Simulation summary

amorphous indium gallium zinc oxide with an atomic ratio of In:Ga:Zn = 4:1:1, In atom (bonded to 6 O; 2.75 Å from the defect) at an O vacancy (charge +2; the missing O was bonded to 3 In; nearest metals In at 2.3 Å, In at 2.5 Å, In at 2.8 Å, In at 3.0 Å and In at 3.1 Å) by HSE06 on r2SCAN geometries (remark: such values missed their lab check, which had only other elements; a learned potential made the glass) → quadrupole coupling C_Q of ¹¹⁵In -469 MHz
a-In2O3, In atom (bonded to 4 O; 3.77 Å from the defect) at an O vacancy (charge 0; the missing O was bonded to 3 In; nearest metals In at 1.8 Å, In at 2.0 Å, In at 2.6 Å, In at 3.5 Å and In at 3.8 Å) by DFT (r2SCAN) (remark: such values missed their lab check, which had only other elements; a learned potential made the glass; the structure isn't a minimum in HSE06; the sign means little, as η is near 1) → quadrupole coupling C_Q of ¹¹⁵In -117 MHz, field-gradient asymmetry η 0.93
indium gallium oxide (amorphous, 3 In per 1 Ga), In atom (bonded to 6 O at 2.08 to 2.34 Å), defect-free, quenched sample 8 by HSE06 on r2SCAN geometries (remark: such values missed their lab check, which had only other elements; a learned potential made the glass) → quadrupole coupling C_Q of ¹¹⁵In 167 MHz
amorphous indium gallium zinc oxide with an atomic ratio of In:Ga:Zn = 2:3:1, In atom (bonded to 5 O; to 6 O without the defect; 3.68 Å from the defect) at interstitial H (charge -1; as a hydroxyl; nearest metals Ga at 2.1 Å, Ga at 2.3 Å, In at 2.4 Å, Zn at 2.7 Å and Zn at 3.2 Å) by LAK on r2SCAN geometries (remark: such values missed their lab check, which had only other elements; a learned potential made the glass; the structure isn't a minimum in HSE06; metals trap two of the electrons, and in HSE06 such forms are almost never as stable as charge +1; the sign means little, as η is near 1) → quadrupole coupling C_Q of ¹¹⁵In 263 MHz
amorphous In-Ga-Zn oxide (In:Ga:Zn = 3:1:2), In atom (bonded to 6 O; 3.25 Å from the defect) at interstitial H (charge -1; as H on metal; nearest metals Zn at 1.7 Å, In at 1.9 Å, In at 2.2 Å, In at 2.8 Å and In at 3.2 Å) by LAK on r2SCAN geometries (remark: such values missed their lab check, which had only other elements; a learned potential made the glass; usually not the lowest form at this charge) → quadrupole coupling C_Q of ¹¹⁵In 200 MHz
amorphous In-Ga-Zn oxide (In:Ga:Zn = 2:1:3), In atom (neighbours O at 2.08, 2.25, 2.26, 2.27 and 2.29 Å; H at 1.97 Å; nearest metal Zn at 2.91 Å; 1.97 Å from the defect) at an O vacancy holding one H (charge -1; as H on metal; the missing O was bonded to 3 In and 1 Zn; nearest metals In at 2.0 Å, In at 2.1 Å, Zn at 2.4 Å, Zn at 3.2 Å and Zn at 3.2 Å) by DFT (r2SCAN) (remark: such values missed their lab check, which had only other elements; a learned potential made the glass; it may ionize in a larger cell; metals trap two of the electrons, and in HSE06 such forms are almost never as stable as charge +1; includes a lasting rearrangement of the glass) → quadrupole coupling C_Q of ¹¹⁵In -149 MHz, field-gradient asymmetry η 0.28
indium zinc oxide (amorphous, 2 In per 1 Zn), In atom (bonded to 6 O at 2.07 to 2.46 Å), defect-free, quenched sample 7 by DFT (r2SCAN) (remark: such values missed their lab check, which had only other elements; a learned potential made the glass; the sign means little, as η is near 1) → quadrupole coupling C_Q of ¹¹⁵In 299 MHz, field-gradient asymmetry η 0.99
indium gallium oxide (amorphous, 1 In per 2 Ga), In atom (bonded to 5 O and 1 H; to 6 O without the defect; 2.32 Å from the defect) at an O vacancy holding one H (charge +1; as H on metal; the missing O was bonded to 2 In and 1 Ga; nearest metals Ga at 1.7 Å, In at 2.1 Å, In at 2.3 Å, Ga at 3.4 Å and Ga at 3.5 Å) by HSE06 on r2SCAN geometries (remark: such values missed their lab check, which had only other elements; a learned potential made the glass) → quadrupole coupling C_Q of ¹¹⁵In 342 MHz
a-InGaZnO4, In atom (with a share of the trapped electrons; neighbours O at 2.09, 2.15, 2.19 and 2.45 Å; nearest metal Zn at 2.65 Å; 1.82 Å from the defect) at an O vacancy holding one H (charge -1; as H on metal; the missing O was bonded to 2 In, 1 Ga and 1 Zn; nearest metals In at 1.8 Å, Zn at 1.9 Å, Ga at 2.3 Å, In at 2.6 Å and Zn at 3.0 Å) by DFT (r2SCAN) (remark: such values missed their lab check, which had only other elements; a learned potential made the glass; it may ionize in a larger cell; metals trap two of the electrons, and in HSE06 such forms are almost never as stable as charge +1) → quadrupole coupling C_Q of ¹¹⁵In -300 MHz, field-gradient asymmetry η 0.28
amorphous In-Ga oxide (In:Ga = 1:5), In atom (bonded to 6 O; 2.43 Å from the defect) at an O vacancy holding two H (charge +2; as one H on metal and a hydroxyl; the missing O was bonded to 3 Ga; nearest metals Ga at 1.9 Å, Ga at 2.2 Å, Ga at 2.3 Å, In at 3.5 Å and Ga at 3.7 Å) by DFT (r2SCAN) (remark: such values missed their lab check, which had only other elements; a learned potential made the glass) → quadrupole coupling C_Q of ¹¹⁵In 209 MHz, field-gradient asymmetry η 0.81
indium zinc oxide (amorphous, 5 In per 1 Zn), In atom (neighbours O at 2.02, 2.08, 2.13, 2.14 and 2.27 Å; nearest metal Zn at 3.02 Å; 1.92 Å from the defect) at an O vacancy (charge +2; the missing O was bonded to 3 In; nearest metals In at 1.9 Å, In at 2.1 Å, In at 3.0 Å, In at 3.6 Å and In at 3.7 Å) by LAK on r2SCAN geometries (remark: such values missed their lab check, which had only other elements; a learned potential made the glass; includes a lasting rearrangement of the glass) → quadrupole coupling C_Q of ¹¹⁵In -197 MHz, field-gradient asymmetry η 0.53
indium zinc oxide (amorphous, 1 In per 1 Zn), In atom (bonded to 6 O; 3.61 Å from the defect) at interstitial H (charge -1; as a hydroxyl; nearest metals Zn at 2.5 Å, Zn at 2.7 Å, In at 2.8 Å, In at 2.8 Å and In at 3.0 Å) by HSE06 on r2SCAN geometries (remark: such values missed their lab check, which had only other elements; a learned potential made the glass; it may ionize in a larger cell; metals trap two of the electrons, and in HSE06 such forms are almost never as stable as charge +1) → quadrupole coupling C_Q of ¹¹⁵In 223 MHz
amorphous indium gallium zinc oxide with an atomic ratio of In:Ga:Zn = 1:1:2, In atom (with a share of the trapped electrons; neighbours O at 2.14, 2.24, 2.25 and 2.50 Å; nearest metal Zn at 2.92 Å; 3.23 Å from the defect) at interstitial H (charge -1; as a hydroxyl; nearest metals Zn at 2.4 Å, Zn at 2.5 Å, Zn at 2.5 Å, Ga at 2.5 Å and Zn at 2.9 Å) by LAK on r2SCAN geometries (remark: such values missed their lab check, which had only other elements; a learned potential made the glass; it may ionize in a larger cell; metals trap two of the electrons, and in HSE06 such forms are almost never as stable as charge +1) → quadrupole coupling C_Q of ¹¹⁵In -286 MHz, field-gradient asymmetry η 0.28
amorphous In-Ga-Zn oxide (In:Ga:Zn = 5:1:6), In atom (bonded to 6 O; 3.19 Å from the defect) at an O vacancy holding one H (charge -1; as H on metal; the missing O was bonded to 2 In and 1 Ga; nearest metals Ga at 1.6 Å, In at 1.7 Å, In at 2.4 Å, Zn at 3.3 Å and Zn at 3.7 Å) by DFT (r2SCAN) (remark: such values missed their lab check, which had only other elements; a learned potential made the glass; it may ionize in a larger cell; metals trap two of the electrons, and in HSE06 such forms are almost never as stable as charge +1) → quadrupole coupling C_Q of ¹¹⁵In -199 MHz, field-gradient asymmetry η 0.86
amorphous indium gallium zinc oxide with an atomic ratio of In:Ga:Zn = 3:1:1, In atom (bonded to 5 O; 3.31 Å from the defect) at interstitial H (charge -1; as H on metal; nearest metals In at 1.8 Å, In at 1.9 Å, In at 3.1 Å, In at 3.3 Å and Ga at 3.4 Å) by LAK on r2SCAN geometries (remark: such values missed their lab check, which had only other elements; a learned potential made the glass; usually not the lowest form at this charge) → quadrupole coupling C_Q of ¹¹⁵In 225 MHz
indium gallium oxide (amorphous, 1 In per 1 Ga), In atom (with a share of the trapped electrons; neighbours O at 2.11, 2.15, 2.15, 2.26 and 2.47 Å; nearest metal Ga at 3.06 Å; 2.13 Å from the defect) at an O vacancy (charge 0; the missing O was bonded to 3 In and 1 Ga; nearest metals Ga at 1.6 Å, In at 2.1 Å, In at 2.3 Å, In at 2.6 Å and In at 3.2 Å) by HSE06 on r2SCAN geometries (remark: such values missed their lab check, which had only other elements; a learned potential made the glass) → quadrupole coupling C_Q of ¹¹⁵In 183 MHz, field-gradient asymmetry η 0.68
indium zinc oxide (amorphous, 1 In per 3 Zn), In atom (bonded to 5 O at 2.09 to 2.28 Å), defect-free, quenched sample 5 by DFT (r2SCAN) (remark: such values missed their lab check, which had only other elements; a learned potential made the glass) → quadrupole coupling C_Q of ¹¹⁵In 168 MHz, field-gradient asymmetry η 0.54
amorphous indium gallium zinc oxide with an atomic ratio of In:Ga:Zn = 2:1:1, In atom (bonded to 6 O at 2.04 to 2.53 Å), defect-free, quenched sample 8 by HSE06 on r2SCAN geometries (remark: such values missed their lab check, which had only other elements; a learned potential made the glass) → quadrupole coupling C_Q of ¹¹⁵In -276 MHz
amorphous In-Ga oxide (In:Ga = 2:1), In atom (bonded to 5 O; to 6 O without the defect; 2.55 Å from the defect) at an O vacancy (charge +2; the missing O was bonded to 2 In and 1 Ga; nearest metals Ga at 2.0 Å, In at 2.3 Å, In at 2.6 Å, Ga at 2.9 Å and Ga at 3.7 Å) by HSE06 on r2SCAN geometries (remark: such values missed their lab check, which had only other elements; a learned potential made the glass) → quadrupole coupling C_Q of ¹¹⁵In 252 MHz
amorphous indium gallium zinc oxide with an atomic ratio of In:Ga:Zn = 10:1:1, In atom (bonded to 6 O; 3.19 Å from the defect) at interstitial H (charge +1; as a hydroxyl; nearest metals In at 2.7 Å, In at 2.7 Å, In at 2.7 Å, In at 3.2 Å and In at 3.2 Å) by DFT (r2SCAN) (remark: such values missed their lab check, which had only other elements; a learned potential made the glass; the structure isn't a minimum in HSE06) → quadrupole coupling C_Q of ¹¹⁵In -104 MHz, field-gradient asymmetry η 0.42
amorphous indium gallium zinc oxide with an atomic ratio of In:Ga:Zn = 3:2:1, In atom (bonded to 6 O at 2.10 to 2.36 Å), defect-free, quenched sample 8 by DFT (r2SCAN) (remark: such values missed their lab check, which had only other elements; a learned potential made the glass) → quadrupole coupling C_Q of ¹¹⁵In 243 MHz, field-gradient asymmetry η 0.16
amorphous In-Zn oxide (In:Zn = 1:2), In atom (bonded to 4 O and 2 H; to 5 O without the defect; 2.00 Å from the defect) at an O vacancy holding two H (charge 0; as two H on metals; the missing O was bonded to 2 In and 2 Zn; nearest metals Zn at 1.9 Å, In at 2.4 Å, Zn at 2.6 Å, In at 2.8 Å and Zn at 3.0 Å) by LAK on r2SCAN geometries (remark: such values missed their lab check, which had only other elements; a learned potential made the glass; the sign means little, as η is near 1) → quadrupole coupling C_Q of ¹¹⁵In 193 MHz
amorphous indium gallium zinc oxide with an atomic ratio of In:Ga:Zn = 1:2:1, In atom (bonded to 4 O; 2.56 Å from the defect) at interstitial H (charge +1; as a hydroxyl; nearest metals Ga at 2.4 Å, Ga at 2.5 Å, In at 2.6 Å, Ga at 2.7 Å and In at 3.0 Å) by HSE06 on r2SCAN geometries (remark: such values missed their lab check, which had only other elements; a learned potential made the glass) → quadrupole coupling C_Q of ¹¹⁵In -301 MHz
amorphous indium gallium zinc oxide with an atomic ratio of In:Ga:Zn = 1:3:2, In atom (bonded to 5 O and 1 H; to 5 O without the defect; 2.29 Å from the defect) at interstitial H (charge -1; as H on metal; nearest metals In at 1.8 Å, In at 2.3 Å, Ga at 2.4 Å, Ga at 2.7 Å and Ga at 3.1 Å) by LAK on r2SCAN geometries (remark: such values missed their lab check, which had only other elements; a learned potential made the glass; usually not the lowest form at this charge; includes a lasting rearrangement of the glass) → quadrupole coupling C_Q of ¹¹⁵In 218 MHz